With DFT-r2SCAN, we obtain for monoclinic ZnAl₃SiN₅ [Cm] an optical dielectric constant of 4.55, a min ω_opt(Γ) of 150 cm-1, a frequency of the highest optical mode at the Γ point (LO–TO splitting included) of 1016 cm-1 and an average polar-mode frequency ⟨ω⟩ of 535 cm-1.
Calculations on monoclinic Y₅Si₃O₁₂N [P2₁/m] with DFT-r2SCAN yield a mean atomic volume of 12.3 Å³ per atom.